DFT results

* cubic WCrAl2 [F-43m]: HSE06 calculated band gap with SOC 0.00 eV
* monoclinic TaNi2Te3 [P21/m]: HSE06 calculated band gap with SOC 0.00 eV
* rhombohedral Th2RuCl2 [R-3m]: r2SCAN+rVV10 calculated band gap with SOC 0.00 eV
* MgPd8Pt2 [C2/m]: r²SCAN calculated band gap with SOC 0.00 eV
* rhombohedral Ca8LaPt6 [R-3]: r²SCAN calculated band gap with SOC 0.00 eV
* monoclinic CuBi2 [C2/m]: r2SCAN+rVV10 calculated band gap with SOC 0.00 eV
* tetragonal CaGaSn2 [P4/mmm]: r²SCAN calculated band gap with SOC 0.00 eV
* InGa5As4 [R3m]: HSE06 calculated band gap with SOC 0.00 eV
* monoclinic YbCo(OH)2Cl2 [Pm]: r2SCAN+U+rVV10 calculated band gap with SOC 0.00 eV
* monoclinic Y3AsTe2 [C2/m]: HSE06 calculated band gap with SOC 0.00 eV
* rhombohedral Y8SiTe3Se3 [R-3m]: HSE06 calculated band gap with SOC 0.00 eV
* trigonal Pt3Ag2Au [P-3m1]: r²SCAN calculated band gap with SOC 0.00 eV
* monoclinic Co2Ni2Ir5 [C2/m]: r²SCAN calculated band gap with SOC 0.00 eV
* orthorhombic CsTl2Sb [Cmcm]: r2SCAN+rVV10 calculated band gap with SOC 0.00 eV
* triclinic Au4GaSb [P-1]: r²SCAN calculated band gap with SOC 0.00 eV
* triclinic HfTi2Nb3 [P-1]: r²SCAN calculated band gap with SOC 0.00 eV